{"formula": "orthorhombic Ga2S3", "sg": "Pbcn", "xc": "GW (G0W0 from r²SCAN)", "theoretical bandgap [eV]": 1.67, "experiment": "Ga2S3 (α): band gap = 3.42 eV (77 K, transmission and reflectivity)"}
{"formula": "trigonal AsBiCaO6", "sg": "P312", "case": "(11-20) in-plane biaxial strain of +0.5%", "xc": "GLLB-SC", "theoretical bandgap [eV]": 3.66}